Simulation summary

compound & functional & remark & dissociation energy D_0 [eV] \\
\hline
gas-phase dissociation HfCp(NH2)3⁺ → Hf(NH2)3⁺ + Cp & ωB97M-V//ωB97X-D3(BJ) & not checked against measurements & 2.25 \\